Computed values

Heusler LiNi2Ge (space group Fm-3m), Mn substituting for Ni, 1 in 16; r2SCAN; substitution energy: 0.34 eV
V2Cl3Br3 (space group #189), Mg substitutional on vanadium (Mg_V), 1 in 6; MACE-MPA-0 (machine-learned potential) (remark: doubtful: it includes the strain energy of another functional's geometry); substitution energy: -1.06 eV
WZnAl2 (space group I4/mmm), Ga substituting for Al, 1 in 18; HSE06 (remark: doubtful: it includes the strain energy of another functional's geometry); substitution energy: 0.31 eV
CrSbSe3 (space group #62), Zn substitutional on Cr (ZnCr), 1 in 8; PBEsol; substitution energy: 0.58 eV